[r²SCAN] amorphous In-Ga-O with In:Ga = 1:2, O atom (neighbours Ga at 1.98 Å (which has 5 O), Ga at 2.03 Å (4 O), In at 2.23 Å (7 O), In at 2.27 Å (5 O); 2.59 Å from the defect) at an O vacancy (charge +1; the missing O was bonded to 3 Ga; nearest metals Ga at 1.8 Å, Ga at 2.0 Å, Ga at 2.2 Å, In at 3.3 Å and Ga at 3.4 Å) (remark: a learned potential made the glass; this form is never the stable one in HSE06): s-orbital spin population in the atom's PAW sphere = 0.007 electrons, p-electron spin moment of the atom within its PAW sphere = 0.071 electrons
[r²SCAN ΔSCF on r²SCAN+rVV10 geometries] dehydrated amorphous SiO2 with strained, exposed Si sites and 1.4 free OH/nm², N atom (in H6NSi2; bonded to 2 Si, and to Si of the surface) of reacted trisilylamine (split into H6NSi2 (on Si) and SiH3 (on O)), adsorbed at a surface density of 0.69 × 10¹⁴ per cm² (remark: not checked against measurements; one small patch, and a learned potential made the glass; the surface is metastable, as it has a lower form; other products may be lower): N 1s binding energy shift relative to N bonded to 3 Si in gas-phase SiH3(NSi2H6) = -0.29 eV, N 1s BE shift, initial-state part (reference: N bonded to 3 Si in gas-phase SiH3(NSi2H6)) = 0.43 eV, final-state contribution to the N 1s core-level shift relative to N bonded to 3 Si in gas-phase SiH3(NSi2H6) = -0.72 eV